[r2SCAN+rVV10] bare Ru(0001), surface Ru atom (bonded to 9 Ru, and to S of the adsorbate; level with the adsorbate-free surface's top heavy atom) beside reacted H2S (split into S (on Ru) and 2 × H (on Ru)), coverage 0.99 per nm² (remark: other products may be lower): shortest Ru–Ru bond length = 2.59 angstrom, Ru-Ru bond length (max) = 2.79 angstrom, substrate–adsorbate bond distance d(Ru–S) = 2.29 angstrom
[r2SCAN+rVV10//rev-vdW-DF2] H adatom overlayer on Cu(111), in-plane cell area 0.9 nm² (remark: at best metastable in rev-vdW-DF2): average formation energy per adsorbate with respect to H₂ gas, 20.0 adsorbates/nm² = -0.11 eV, average formation energy per adsorbate with respect to H₂ gas, 22.2 adsorbates/nm² = 0.03 eV
[PBEsol] cubic Mo (No. 229), (701) face, vicinal to (100), no surface reconstruction (remark: not checked against measurements): surface energy per unit area = 3.58 J/m2; vs measured: Mo (bcc, Im-3m): mean surface energy = 2.2 J/m²
[r2SCAN molecular dynamics] Si₃N₄, N recoil, β-Si₃N₄, PKA on a threefold axis and bonded to 3 Si, 182-atom supercell, 0 K, recoil direction ~3° from [0001], 87° from the direction to a bonded neighbor, impact parameter 0.1 Å with the N atom 2.9 Å ahead, single trajectory, PKA energy 17.2 eV: distance between the recoiling atom and its original site 26.35 fs into the recoil = 2.06 angstrom, distance between the recoiling atom and its original site 38.47 fs into the recoil = 2.09 angstrom, distance between the recoiling atom and its original site 57.77 fs into the recoil = 2.65 angstrom, distance between the recoiling atom and its original site 88.42 fs into the recoil = 2.86 angstrom, distance between the recoiling atom and its original site 131.01 fs into the recoil = 2.54 angstrom, distance between the recoiling atom and its original site 195.22 fs into the recoil = 2.42 angstrom
[r2SCAN+rVV10] otherwise H-passivated Si(001)-(2 × 1) surface, reaction SiH2Br2(g) → SiH2Br* + Br* (dissociative adsorption) at the two atoms of one dimer (bare Si and bare Si), in-plane supercell area of 2.36 nm² (remark: not checked against measurements): reactant adsorption energy (negative if bound) = -0.50 eV, reaction energy ΔE (separated reactants → product) = -2.60 eV
[r2SCAN-D4/SMD//B3LYP-D4] GeCl₃–OGeH₃ + H2O (aqueous Ge–O cleavage, GeO₂ cluster model), associative reaction in pure water with 3 more waters included explicitly (remark: this method missed its lab check; the vibrations don't confirm a saddle): ΔG‡(25 °C, largest rise from reactants or any earlier minimum) = 37.0 kJ mol⁻¹, decadic logarithm of the Eyring–Polanyi rate per bond in s⁻¹ at 25 °C in neat water = 6.3
[r2SCAN] (111) intrinsic stacking fault in a zinc-blende Ga₀.₅Al₀.₅Sb random alloy, without solute segregation: fault-normal expansion = 0.034 angstrom
[r2SCAN on r2SCAN+rVV10 geometries] amorphous SiOCN (hydrogen content 11 at.%, cell composition Si₄₀O₄₀N₁₈C₁₀H₁₄), reaction Si-C + HF → Si-F + H-C of one molecule with one Si-C bond, lowest located in a site search for this bond type (remark: the same calculation in r2SCAN+rVV10 missed its lab check on reaction energies; the glass is a bond-switching model): energy change on reaction, starting from the free gas and the gas-free glass (negative when favoured) = -3.43 eV
[HSE06 ΔSCF on r2SCAN+rVV10 geometries] clean GaP(110), surface Ga atom (bonded to 3 P; 0.6 Å below the surface's top heavy atom; one of 6 alike) (remark: its calibration, in a metal, may not carry over): binding energy E_b of the gallium 2p3/2 level with respect to the vacuum level on a scale anchored to one measured peak = 1122.39 eV
[PBEsol] a 2-atom Mo cluster on bare C54-TiSi2(001), lowest form found, unreacted with the surface (remark: the same calculation in r2SCAN+rVV10 missed its lab check; rests on an intact structure that is metastable against reacting with the surface; the thin slab distorts; the surface is metastable, as it has a lower form): energy gain per atom on clustering of isolated adatoms (positive if clustering is favourable) = 0.42 eV, energy required to detach a single atom from the cluster onto the bare surface as an isolated adatom = 0.84 eV, formation energy per atom relative to the bulk metal = 1.67 eV, per-atom atomisation energy of the adsorbed cluster into gas-phase atoms, leaving the clean slab = 5.45 eV
[scalar-relativistic LDA] an isolated pair of neutral V and Kr atoms, lowest electronic state found, relative to the separate atoms (remark: not checked against measurements): E_int at R = 1.2 Å = 53.31 eV, E_int at R = 1.3 Å = 35.46 eV, E_int at R = 1.4 Å = 23.70 eV, E_int at R = 1.5 Å = 15.82 eV, E_int at R = 1.6 Å = 10.38 eV, E_int at R = 1.8 Å = 4.162 eV
[BEEF-vdW on rev-vdW-DF2 geometries] bare rutile SnO2(110), ordered monolayer of the phosphonic acid C18H39O3P (R-PO(OH)2 → RPO3H* + H*, R = octadecyl, H* on a surface anion), 3.11 molecules per nm², 2 per cell (remark: this kind of calculation missed its lab check; sensitive to the slab's thickness; such changes were mostly too negative; a proton has passed between the heads, so the equation gives their average form): ΔΦ (vacuum level shift, no band bending) = -1.43 eV
[HISS] vacant O site near the boundary between non-crystalline Al₂O₃ and non-crystalline InGa₃Zn₂O₈, 5.1 Å into the amorphous Al2O3 from interface 2, total charge +2, reaction: H in the O vacancy + H on a nearby anion → the vacancy + H2 (remark: one path at one site in one model; the H2 is bound to the site; not checked against measurements): activation energy of the reverse reaction = 0.12 eV
[scalar-relativistic r2SCAN] free pair of neutral tellurium and tantalum atoms, positive sign corresponds to δ+ on Ta, lowest electronic state obtained: dipole moment μ at an interatomic distance of 1.5 Å = 0.05 D, dipole moment μ at an interatomic distance of 1.6 Å = 0.99 D, dipole moment μ at an interatomic distance of 1.8 Å = 2.00 D, dipole moment μ at an interatomic distance of 2 Å = 2.43 D, dipole moment μ at an interatomic distance of 2.2 Å = 2.86 D
[PBEsol] fluorite-type CoSi₂ (No. 225), substitutional sulfur on the silicon site (SSi) (remark: not checked against measurements): elastic dipole P, with P_ij = P δ_ij (positive for expansion of the host) = -0.1 eV
[r2SCAN] amorphous In-Ga oxide (In:Ga = 1:1), In atom (bonded to 6 O; 2.07 Å from the defect) at an O vacancy (charge +2; the missing O was bonded to 4 In; nearest metals In at 2.1 Å, In at 2.2 Å, In at 2.5 Å, In at 2.7 Å and Ga at 3.7 Å) (remark: such values missed their lab check, which had only other elements; a learned potential made the glass): ¹¹⁵In nuclear quadrupole coupling constant (C_Q) = 104 MHz, η (EFG) = 0.61
[r2SCAN+rVV10] amorphous InGaZnO₄ with a surface OH concentration of 6.9 per nm², reaction O-SnMe3* + H2O → O-SnMe2(OH)* + CH4 (co-reactant's ligand exchange; following O-H* + SnMe4 → O-SnMe3* + CH4; the grafted Sn is bonded to one O of the surface), A = 1.16 nm² per surface cell (remark: not checked against measurements; one patch of a glass that a learned potential made): adsorption energy before reaction (negative if bound) = -0.86 eV, reaction energy from separated reactants to separated products = -0.93 eV, product-complex energy relative to the separated reactants (products adsorbed, not yet desorbed) = -1.06 eV, energy of desorption of the gaseous product = 0.13 eV
[scalar-relativistic MP2] free pair of neutral helium and manganese atoms, b = 0 trajectory on the lowest electronic state found, as a function of relative translational energy (remark: not checked against measurements): distance of closest approach at 1000 eV = 0.2176 angstrom, distance of closest approach at 3000 eV = 0.1156 angstrom
[PBEsol + Landauer transport] twin boundary on the (303̄2) plane of WC-type MoP (remark: the same calculation in r2SCAN missed its lab check on pure metals' clean boundaries; its magnetic state is unsure): AR = 2.47 fΩ m², average reflection probability R = 62.4 %, area-normalized Landauer conductance = 0.2526 ×10¹⁵ S/m²
[HISS] an O vacancy with added N near the interface of orthorhombic Hf0.5Zr0.5O2(100) on amorphous SiO2, 0.3 Å into the orthorhombic Hf0.5Zr0.5O2 from interface 1 (remark: one site in one model; includes a wider rearrangement of the stack; the same calculation in HSE06 missed its lab check): CTL (+3/0) relative to the o-Hf₀.₅Zr₀.₅O₂ VBM = 2.75 eV, CTL (+3/-1) relative to the o-Hf₀.₅Zr₀.₅O₂ VBM = 2.77 eV
[RPBE on rescaled PBEsol geometries] W (Im-3m), step along [001] on the (110) surface, unreconstructed, one layer high, from the vicinal (310) surface with terraces 4.5 Å wide (remark: such dipoles came out smaller than the few measured ones): step-induced dipole moment μ per edge repeat (μ > 0 lowers the work function) = 0.310 D
[HSE06 on r2SCAN+rVV10 geometries] rutile TiO₂ with 1 Ti replaced by Ge in a supercell of 8 formula units, (001) epitaxial film at a biaxial misfit strain of -2%, C2/m phase (remark: not checked against measurements): calculated bandgap = 3.50 eV
[HSE06 on r2SCAN geometries] amorphous oxide of In and Zn in the atomic ratio 1:3, Zn atom (bonded to 4 O at 1.89 to 2.04 Å) (the lower in coupling of 2 such), defect-free, melt-quenched sample 3 (remark: such values missed their lab check; a learned potential made the glass): ⁶⁷Zn quadrupole coupling constant (C_Q) = -27.5 MHz
[r2SCAN+rVV10] polar orthorhombic (Pca21) HfO2 with In on 6.25% of the cation sites and compensating vacancies on 1.56% of the O sites, (111) film at -2% biaxial strain, one quasi-random Hf30In2O63 cell, single domain, axis 1 the long one and 3 along the polarization as counted from fluorite (remark: not checked against measurements): piezoelectric coefficient e33 = -1.50 C/m², piezoelectric coefficient e31 = -1.10 C/m², piezoelectric coefficient e32 = -1.31 C/m², piezoelectric coefficient e15 = -0.06 C/m², piezoelectric coefficient e24 = 0.67 C/m²
[HSE06 on r2SCAN geometries] Ge-doped InAs (F-43m, 6.6×10²⁰ cm⁻³, 3.7% of As sites substituted), neutral dopants in a periodic supercell, lattice constants fixed at the undoped r2SCAN+rVV10 values, without SOC (remark: this method missed its lab check): calculated shift in band-gap energy when the undoped host is given as many holes, balanced by a uniform negative background charge = -0.012 eV, optical gap widening in a charged cell of the undoped host with as many holes and a uniform negative background = 0.408 eV, optical mass of the pristine host at the same hole density with compensating jellium = 0.455 m0, unscreened plasma energy of the undoped host at the same hole concentration with a jellium background = 1.41 eV
[HSE06 on r2SCAN geometries] amorphous In-Ga-Zn oxide (In:Ga:Zn = 5:1:3), In atom (bonded to 5 O; 3.82 Å from the defect) at interstitial H (charge +1; as a hydroxyl; nearest metals Ga at 2.4 Å, Zn at 2.5 Å, Zn at 2.6 Å, Zn at 3.1 Å and Ga at 3.2 Å) (remark: such values missed their lab check, which had only other elements; a learned potential made the glass; includes a lasting rearrangement of the glass; the sign means little, as η is near 1): ¹¹⁵In nuclear quadrupole coupling constant (C_Q) = 152 MHz
[scalar-relativistic r2SCAN] free pair of neutral fluorine and aluminum atoms, b = 0 trajectory on the lowest electronic state found, as a function of relative translational energy (remark: not checked against measurements): distance of closest approach at 1000 eV = 0.3226 angstrom, distance of closest approach at 3000 eV = 0.1917 angstrom
[optB88-vdW//r2SCAN+rVV10] clean TiN(100), reaction [C6H6N]* + MoO2Br2 → Br* + [C6H6N]MoO2Br at a full inhibitor layer of aniline (bound by aniline → C6H6N* + ½ H2; 4.5 per nm²), A = 1.78 nm² per cell (remark: not checked against measurements; other bonds change too): reaction energy from the separated reactants to the separated products = 0.99 eV
[HSE06] monoclinic HfO₂ (No. 14), substitutional aluminum on the hafnium site complexed with the hydrogen interstitial (Al_Hf–Hᵢ), charge -1, spin 1/2, about C1 symmetry, nucleus: O with 4 Hf at 2.13 to 2.24 Å, 3.87 Å from the atom with the most spin (remark: this charge is never the stable one): principal component of A(¹⁷O) with the smallest absolute value = 1.36 MHz, intermediate-magnitude principal value of the ¹⁷O hyperfine tensor = 1.80 MHz, ¹⁷O HFC principal value A_ii (greatest in magnitude) = -9.39 MHz, core contribution to the ¹⁷O Fermi contact term = 2.19 MHz
[transition-state theory on ωB97M(2)//PBE0-D3(BJ)] gas-phase reaction SiH2Cl2 + HF → SiH2FCl + HCl (remark: not checked against measurements; the barrier from the reactants' complex may be much higher): log10(k′/s⁻¹), with k′ the pseudo-first-order rate constant at 100 Pa co-reactant and 200 °C = -8.8, log10(k′/s⁻¹), with k′ the pseudo-first-order rate constant at 100 Pa co-reactant and 300 °C = -6.7, log10(k′/s⁻¹), with k′ the pseudo-first-order rate constant at 100 Pa co-reactant and 400 °C = -5.3
[ωB97M-V//ωB97X-D3(BJ)] gas-phase ReO₂H fragmenting into ReO₂ and atomic hydrogen (remark: not checked against measurements; a ground state's spin is unsure): 0 K bond dissociation energy = 3.33 eV
[r2SCAN-D4//ωB97X-D3(BJ)] the gas-phase dissociative electron attachment e⁻ + HfF4(NMe3) → HfF4⁻ + NMe3 (remark: not checked against measurements): reaction threshold energy from thermochemistry at 0 K = 0.76 eV